PBEsol gives Li3PrSb2 in P-3m1, #164 a lattice constant a of 4.546 Å and a lattice constant c of 7.238 Å. PBEsol gives substitutional iron on the cobalt site (FeCo) (8-fold site) in Co4Ga3Mn in R-3m, #166 (site fraction 1/16) a lattice constant a of 4.002 Å, a lattice constant c of 19.64 Å, a mean distance from the doped site to its 8 nearest neighbours of 2.439 Å and a change in volume per atom of -0.065 %. r2SCAN gives AlGa3In4P8 in Pm, #6 a lattice constant a of 6.946 Å, a lattice constant b of 4.002 Å and a lattice constant c of 13.21 Å. r2SCAN gives substitutional scandium on the titanium site (ScTi) in MgO5TiZr in Cmc2_1, #36 (site fraction 1/6) a lattice constant a of 3.848 Å, a lattice constant b of 10.10 Å, a lattice constant c of 10.31 Å, a mean distance from the doped site to its 6 nearest neighbours of 2.110 Å and a change in volume per atom of 1.179 %.